Formula; Space group; System; Theory; Remark; Energy of formation [eV]
Au1 Cu4 Zr1; F4̄3m; neutral Cu-on-Au antisite defect, 24-atom cell, from the pure elements; r2SCAN+SOC; -; 0.98
H4 O4 P2 Zn1; Pmma; neutral P self-interstitial, 44-atom cell, from the pure elements; optB88-vdW; doubtful: it includes the strain energy of another functional's geometry; 1.28
Pt5NiGe4; Amm2; neutral Pt vacancy (site 3 of 3), 30-atom cell, from the pure elements; HSE06 hybrid DFT; doubtful: it includes the strain energy of another functional's geometry; 1.40
Ge6 Ir4 Y1; I4̄2m; neutral Y self-interstitial, 33-atom cell, from the pure elements; BEEF-vdW; doubtful: it includes the strain energy of another functional's geometry; 1.34
Sc4Pt2AgZn; R-3m; neutral Zn vacancy, 32-atom cell, from the pure elements; PET-OMAD-S (machine-learned potential); -; 0.81
S1 Sn1 Te1; R3m; neutral vacant S site (site 1 of 2), 24-atom cell, from the pure elements; DFT-LDA; doubtful: it includes the strain energy of another functional's geometry; 1.51
CaLaRh4In2; P-6m2; neutral La-on-In antisite, 32-atom cell, from the pure elements; MACE-MPA-0 (machine-learned potential); -; -0.83
CaIn2PbBr6; R3; neutral Ca-on-In antisite (site 1 of 2), 30-atom cell, from the pure elements; DFT-LDA; doubtful: it includes the strain energy of another functional's geometry; -2.31
B1 Hf3 Ni2 Rh3; P6̄2m; neutral vacant Ni site, 27-atom cell, from the pure elements; r2SCAN+rVV10; -; 1.69
HfTa5C6; P4/mmm; neutral C vacancy (site 2 of 4), 48-atom cell, from the pure elements; r2SCAN meta-GGA; -; 1.05
NaCd2InS4; I-42m; neutral Na-on-In antisite, 32-atom cell, from the pure elements; r2SCAN+D3(BJ); -; 3.16
Ir1 N3 Sr3; P6₃/m; neutral O interstitial defect, 28-atom cell, from the pure elements; DFT (PBEsol); -; -4.24
L12 LaSn3; Pm-3m; neutral Sn vacancy, 32-atom cell, Sn-rich; PET-OMAD-S (machine-learned potential); -; 0.42
ordered Sn₀.₃₇₅Si₀.₆₂₅; Pm; neutral O interstitial defect, 32-atom cell, Sn-rich; SevenNet-0 (machine-learned potential); -; -2.61
Si1 Te4 Tl2 Zn1; I4̄2m; neutral vacant Te site, 32-atom cell, from the pure elements; MACE-MPA-0 (machine-learned potential); -; 1.23
alpha-FeSO₄; Cmcm; neutral Fe-on-S antisite defect, 36-atom cell, from the pure elements; r2SCAN+rVV10; doubtful: it includes the strain energy of another functional's geometry; 1.67
C1 N2 Nb2 V1; P3m1; neutral vacant vanadium site (next to 6 N), 48-atom cell, from the pure elements; r2SCAN meta-GGA; -; 2.34
ordered In₀.₄Al₀.₆P; Cm; neutral vacant Al site (site 1 of 3), 30-atom cell, from the pure elements; DFT-LDA; doubtful: it includes the strain energy of another functional's geometry; 4.09
cubic K₃Bi; Fm3̄m; neutral Cu interstitial defect, 32-atom cell, K-rich; PET-OMat-S (machine-learned potential); -; 1.22
Al2 N6 Nb1 W3; P1; neutral vacant N site (site 4 of 4), 36-atom cell, from the pure elements; r2SCAN meta-GGA; -; 1.99
Ca1 Ga1 Pt1; P6̄m2; neutral Ga-on-Ca antisite defect, 36-atom cell, from the pure elements; HSE06 hybrid DFT; doubtful: it includes the strain energy of another functional's geometry; 1.19
In3Ga5Se5S3; P3m1; neutral S-on-Se antisite (site 2 of 5), 64-atom cell, from the pure elements; DFT-LDA; doubtful: it includes the strain energy of another functional's geometry; -0.24
Fe3 Pd2 Pt1; Pmmm; neutral Pt-on-Fe antisite defect (next to 4 Fe and 8 Pd), 36-atom cell, from the pure elements; DFT (PBEsol); -; -0.25
ordered Sn₀.₂₅Si₁.₂₅Ge₀.₅C; Pm; neutral vacant Si site (site 2 of 5), 24-atom cell, from the pure elements; DFT-LDA; doubtful: it includes the strain energy of another functional's geometry; 0.52
Cu3 Na2 P2 Rb1; R3̄m; neutral P self-interstitial, 32-atom cell, from the pure elements; HSE06 hybrid DFT; doubtful: it includes the strain energy of another functional's geometry; 2.27
Co2 Fe5 Ni1; Pm; neutral Ni-on-Fe antisite defect (next to 1 Co, 5 Fe and 2 Ni), 32-atom cell, from the pure elements; PET-OMat-S (machine-learned potential); -; 0.04
Al3 Nb1 Ru6 Ti2; C2/m; neutral Ti-on-Ru antisite defect (next to 4 Al, 1 Nb and 3 Ti), 24-atom cell, from the pure elements; PET-OMat-S (machine-learned potential); -; 0.92
Pb1 S2 Sn1; C2/m; neutral vacant Sn site (site 3 of 3), 48-atom cell, from the pure elements; MACE-MPA-0 (machine-learned potential); -; 0.52
O3 Sn1 Tl2; Pnma; neutral Li interstitial defect, 48-atom cell, from the pure elements; r2SCAN meta-GGA; -; -0.61
Pd9AgBi2; P4/mmm; neutral O interstitial, 24-atom cell, from the pure elements; DFT (PBEsol); -; 1.01
Ni4 Si4 Ti3; C2/m; neutral vacant Ti site (13-fold site), 33-atom cell, from the pure elements; r2SCAN+rVV10; doubtful: it includes the strain energy of another functional's geometry; 3.85
B1 Ni6 Si2; P31m; neutral B-on-Ni antisite defect (12-fold site), 27-atom cell, from the pure elements; DFT (PBEsol); -; 1.52